crystal  space group  theory  ratio of bulk to shear moduli (K/G)  longitudinal speed of sound [km s⁻¹]  v_t [km s⁻¹]  mean sound speed [km s⁻¹]  Debye temperature [K]  κ_min [W/(m·K)]
C17H13FO2  P-1  r2SCAN+rVV10  2.89  3.66  1.78  2.00  285  0.92